Simulation summary

r2SCAN+rVV10 predicts that MoCl5 adsorbed on a full inhibitor layer of trimethoxy(propyl)silane (bound by Si(nPr)(OMe)3 → SiC5H13O2* + CH2O* + ½ H2; 2.0 per nm²) on clean W(110) (1.48 nm² supercell) (remark: the reference layer relaxed to a lower form) has a shortest distance from the molecule's Mo to an inhibitor's Si of 2.62 Å, a shortest distance from the molecule's Cl to the surface's W of 2.38 Å, a shortest distance from the molecule's Mo to the surface's W of 2.58 Å, a height of the precursor's Mo above the undisturbed layer's top heavy atom of -4.0 Å and a net Bader charge of the adsorbed molecule of -1.88 e.